Compound & Space group & Method & Remark & Result \\
\hline
Hf2Ta2Se7Te & Pm & PET-OMAD-S (machine-learned potential) & doubtful: it includes the strain energy of another functional's geometry & heat of formation -0.97 eV per atom \\
W$_{3}$ZrS$_{7}$Te & No. 156 & GFN1-xTB (tight binding) & doubtful: it relaxed to a cell whose proportions differ from the given one's by over 8%; without LO-TO splitting & highest phonon wavenumber at q = 0 (without LO–TO splitting) 425 cm⁻¹ \\